Calculated properties

| Compound | System | Functional | Remark | Result |
|---|---|---|---|---|
| Cl-covered Si(001)-2×1 | reaction BH3(g) + Cl* → BH2* + HCl(g) (exchange with a surface group; the two bonds swap partners) at a surface Si atom, 2.36 nm² cell | HSE06-D3(BJ)//r2SCAN+rVV10 | its k-points omit Γ, so the gap may be too wide | energy of the slab's lowest unoccupied state relative to the vacuum level after reaction and removal of any gas-phase product -4.34 eV |
| H/Ge(111) at a coverage of one H on every top-layer Ge atom | etch step (*Ge)SiH2F + H2O(g) → *GeH + SiH2F(OH)(g) (H2O breaking the last Si-Ge back bond), supercell cross-section 1.25 nm² | HSE06-D3(BJ)//r2SCAN+rVV10 | its k-points omit Γ, so the gap may be too wide | slab LUMO energy vs. vacuum after reaction, with any gas-phase product removed -3.05 eV |
| Si0.5Ge0.5(100), with OH on each dimer's Si and H on its Ge, on alternate sides of the row | etch step (*Ge)(*GeH)(*Si)Si(OH) + H2O(g) + H2O(g) → (*GeH)(*Si)Si(OH)2 + *GeH + H2O(g) (H2O breaking the Si-Ge back bond, with a second H2O as the proton's relay), at the Si that starts bonded to O at 1.66, Si at 2.36, Ge at 2.39 and Ge at 2.47 Å, whose 2.39 Å bond breaks, 1.22 nm² cell | HSE06-D3(BJ)//r2SCAN+rVV10 | its k-points omit Γ, so the gap may be too wide; one random arrangement of the alloy | slab LUMO energy vs. vacuum after reaction, with any gas-phase product removed -2.99 eV |
| α-cristobalite SiO2(101) with 4.9 single silanols per nm² | reaction O-AlCl2* + OH → O-AlCl(OH)* + Cl (ligand's substitution by a radical; following O-H* + AlCl3 → O-AlCl2* + HCl; the grafted Al is bonded to one O and one OH of the surface), 1.63 nm² cell | HSE06-D3(BJ)//r2SCAN+rVV10 | - | energy of the slab's lowest unoccupied state relative to the vacuum level after reaction and removal of any gas-phase product -1.49 eV |
| β-Si3N4(0001) surface with 6.0 NH2 groups and 6.0 NH groups per nm² | etch step (*N)2(*NH)Si(CF3) + HCl(g) → (*N)2(*NH)SiCl + CHF3(g) (HCl replacing CF3), supercell cross-section 1.50 nm² | HSE06-D3(BJ)//r2SCAN+rVV10 | - | slab LUMO energy vs. vacuum after reaction, with any gas-phase product removed -0.77 eV |